First-principles data

Cu1 F6 Ta1 (space group C2/m, #12); r2SCAN+rVV10 (remark: doubtful); mean electron effective mass 4.65 electron masses
Y2Co2CIn2 (space group C2/m), at 10 GPa; MGGAC; density of states within about 0.2 eV of the Fermi level 0.567 states/eV per atom
HfTi3C3Si (space group R3m); DFT-LDA; density of states within about 0.2 eV of the Fermi level 0.290 states/eV per atom
Mn3 Si1 (space group Pm-3n, #223); DFT (PBEsol); formation energy -0.34 eV per atom [lab value: Mn3 Si1 (Fm-3m): formation enthalpy = -114 kJ/mol (298 K)]
AuCuIn2Sb4 (space group P3m1); PET-MAD-S 1.6 (machine-learned potential); lowest optical phonon at the zone centre (negative if imaginary) 30.87 cm⁻¹
Hf2Ti2BiSb (space group I4mm); DFT (PBEsol); volume 20.2 Å³ per atom
In1 Mg1 Sb1 (space group R3m, #160); DFT (r2SCAN); density 5.227 g/cm³; mean distance to the nearest neighbour 2.970 Å; lattice constant a 4.448 Å; lattice constant c 29.03 Å; mean distance from the Mg site to its 6 nearest neighbours 3.040 Å
O1 Sc2 Y2 (space group P4/mmm, #123); DFT (PBEsol) (remark: without LO-TO splitting); highest zone-center phonon frequency 427 cm⁻¹
TeSO4 (space group C2/c); RS-DDH; theoretical band gap 5.37 eV
In1 Ir2 Sc1 (space group Fm-3m, #225); DFT (r2SCAN); density of states within about 0.2 eV of the Fermi level 0.179 states/eV per atom; mean Fermi velocity 4.356 10⁵ m/s
Cd4 Cs2 K1 P4 Rb1 (space group C2/m, #12), (010) biaxial strain, ε = +1%; DFT (r2SCAN); lattice constant a 23.42 Å; lattice constant b 4.402 Å; lattice constant c 7.736 Å; density 4.251 g/cm³; mean distance to the nearest neighbour 2.950 Å; shortest distance from Cd to its first shell of neighbours 2.556 Å
WSiSe (space group P4/nmm); rev-vdW-DF2; density of states within about 0.2 eV of the Fermi level 0.399 states/eV per atom
Hg2 Mg1 Te6 Zn3 (space group Pmm2, #25), under 2 GPa; DFT (PBEsol); hole mass (harmonic mean over directions) 0.152 m_e
Ir2Tl5 (space group C2/c); DFT (PBEsol); elastic Debye temperature 141.2 K
Cu7 Rh1 (space group P-6m2, #187); PET-OMat-S (machine-learned potential) (remark: without LO-TO splitting); highest zone-center phonon frequency 294 cm⁻¹
K2 Mn1 O8 Pb1 V2 (space group P-3m1, #164); PET-OMat-S (machine-learned potential); bulk modulus 64 GPa
C2 Ge1 Sn5 (space group Pm, #6); DFT (PBEsol); formation energy 0.49 eV per atom
LaMn2In2B (space group P4/mmm); PET-OMat-S (machine-learned potential); shear modulus (Hill average) 56.52 GPa; Young's modulus (Hill average) 134.5 GPa; elastic constant C11 158.3 GPa; elastic constant C12 34.61 GPa; elastic constant C13 39.92 GPa; elastic constant C33 112.2 GPa
F6 N1 O2 V1 (space group Cmmm, #65), under 0.5 GPa; HSE06+D3; theoretical band gap 5.11 eV
S3 Se1 Sn1 V1 (space group Pm, #6); DFT (r2SCAN); net magnetic moment 0.17 μB per atom
Hf1 Ni2 Si2 (space group I4/mmm, #139), under uniaxial strain of -0.75% in the [100] direction; hybrid DFT (HSE06); theoretical band gap 0.00 eV
Ge3 Si1 (space group P2₁/m, #11), under biaxial strain of +2% in the (001) plane, other dimensions fixed; DFT (r2SCAN); mean distance to the nearest neighbour 2.439 Å; shortest distance from Si to its first shell of neighbours 2.418 Å; longest distance from Si to its first shell of neighbours 2.465 Å
Al2 Ir1 Ni3 Ru6 (space group P3m1, #156); AM05; theoretical band gap 0.00 eV
SrPdCu4 (space group P-6m2), -0.75% biaxial strain in the (0001) plane; N12; theoretical band gap 0.00 eV